{"compound": "Ir5Ga4Sn", "space_group": "I4mm", "method": "r²SCAN", "shear modulus μ [GPa]": 55, "E-modulus [GPa]": 153}
{"compound": "BeAl2Se4", "space_group": "I-4", "method": "HSE06", "calculated direct gap Eg^dir [eV]": 3.28}